Calculated properties

We ran r²SCAN on Ca$_4$Pt$_3$Au (P4/mmm) and found that its n(Pt 5d) per atom summed over filled states is 9.5, its barycentre of the filled part of the Pt 5d band referenced to the Fermi energy is -2.70 eV, its n(Au 5d) per atom summed over filled states is 9.8 and its barycentre of the filled part of the Au 5d band referenced to the Fermi energy is -4.88 eV.

When LaPd$_9$Bi$_2$ (P4/mmm) is calculated with r²SCAN, the n(Bi 6s) per atom summed over filled states is 1.7, the barycentre of the filled part of the Bi 6s band referenced to the Fermi energy is -11.46 eV, the n(Bi 6p) per atom summed over filled states is 2.9 and the barycentre of the filled part of the Bi 6p band referenced to the Fermi energy is -4.62 eV.

When Cr$_3$Se$_3$S (Cm) is calculated with r²SCAN, the n(Cr 3d) per atom summed over filled states is 4.7, the barycentre of the filled part of the Cr 3d band referenced to the Fermi energy is -2.81 eV, the n(Se 4p) per atom summed over filled states is 4.6, the barycentre of the filled part of the Se 4p band referenced to the Fermi energy is -3.91 eV, the n(S 3p) per atom summed over filled states is 4.7 and the barycentre of the filled part of the S 3p band referenced to the Fermi energy is -4.18 eV.

We ran r2SCAN+rVV10 on Tl$_2$In$_3$I$_5$ (C2/m) and found that its n(Tl 6s) per atom summed over filled states is 2.0, its normalized first moment of the occupied Tl 6s projected density of states about the VBM is -4.95 eV, its n(Tl 6p) per atom summed over filled states is 1.0, its n(In 5s) per atom summed over filled states is 1.9, its normalized first moment of the occupied In 5s projected density of states about the VBM is -3.23 eV and its n(In 5p) per atom summed over filled states is 1.0.